We ran rev-vdW-DF2 on SiHF₃ adsorbed on tetragonal MoSi₂(110) with mixed Mo/Si termination and found that its ZPE change on adsorption is -0.04 eV, its net charge of the adsorbed species by Bader analysis is -0.51 e, its ΔΦ upon adsorption (1 adsorbate per 1.25 nm²) is 0.78 eV and its highest harmonic vibrational frequency of the adsorbate is 1715 cm⁻¹.
When the bcc Mo(110) / 7.2 C atoms per nm² / hcp Ru(0001) junction (listed from the bottom up, matched at 14:15 surface cells, strained by up to 1.4%, each crystal's close-packed rows turned from the last one's by 11°) is calculated with LAK + Landauer transport (remark: the same calculation in r2SCAN missed its lab check on sharp joins of pure metals; an idealized interface; a lower structure may exist), the specific resistance is 1.25 fΩ m², the average reflection probability R for electrons incident from the lower Mo side is 55.8 %, the mean reflection coefficient for electrons arriving from the top Ru layer is 70.0 % and the Landauer conductance divided by cross-sectional area is 0.5034 ×10¹⁵ S/m².
When the step along [1-11] on the (110) surface of cubic AlRu (Pm-3m) (unreconstructed, one layer high) is calculated with r²SCAN+rVV10 on rescaled PBEsol geometries (remark: this method missed its lab check; run without spin, though a magnetic state lies lower), the E_step per unit length (extrapolated to L → ∞ from terrace widths L = 6.1–13.4 Å) is 169.2 meV/Å.
We ran DFT-r2SCAN on S trapped at a vacancy of Ir in cubic AlIr (Pm-3m) (remark: not checked against measurements; the real crystal is probably full of vacancies, unlike this ideal one; the small cell strains the interstitial, raising its energy) and found that its log10 of the vacancy-to-host-atom ratio at which half of the sulfur is trapped at 100 °C is -50.6, its log10 of the vacancy-to-host-atom ratio at which half of the sulfur is trapped at 400 °C is -28.3 and its log10 of the vacancy-to-host-atom ratio at which half of the sulfur is trapped at 800 °C is -18.0.